- Cd4Hg2S3Te3 (P1), neutral vacant cadmium site (site 1 of 4), supercell of 24 atoms: r2SCAN mean outward shift of the defect site's first shell of neighbours -0.271 Å, largest shift of a host atom 0.383 Å
- Sr3Al2SnO9 (P-3m1): vdW-DF density of states within about 0.4 eV of the Fermi level 0.595 states/eV per atom
- CaGeTa (P4/nmm), neutral carbon interstitial defect, relative to the pure elements, supercell of 24 atoms: r2SCAN formation energy -0.7 eV
- NbO6TaV2 (R3), titanium-on-vanadium substitution (site 1 of 2), on 1 of 8 sublattice sites: PBEsol density of states within about 0.4 eV of the Fermi level 0.469 states/eV per atom, spin polarisation near the Fermi level -15.04 %, net spin moment of the cell 10.64 μB, largest spin moment on one atom 1.403 μB
- CrN3TiZr (I4mm), neutral chromium antisite on the zirconium site, relative to the pure elements, supercell of 30 atoms: PBEsol formation energy 2.7 eV
- Mo2NiRu3 (Cm): PBEsol volume 14 Å³/atom
- CuAgGe2P2S2 (Pm): LDA density of states within about 0.4 eV of the Fermi level 0.157 states/eV per atom
- SbSeZr (Immm), (100)-oriented surface, 9.4 Å thick: PBEsol mean distance to the nearest neighbour 2.678 Å, distance between the film's outermost nuclei 7.896 Å, shortest distance between two atoms 2.496 Å